{"compound": "4H-SiC", "space_group": "P63mc", "system": "interstitial Pt, 4H polytype, neutral", "method": "r²SCAN", "2nd shortest Pt-Si interatomic distance around Pt [Å]": 2.26, "Pt–Si stretching force constant for the 2nd nearest Si atom [eV/Å²]": 13.3, "d(Pt–Si) for the 3rd nearest Si atom [Å]": 2.29, "Pt–Si stretching force constant for the 3rd nearest Si atom [eV/Å²]": 11.5}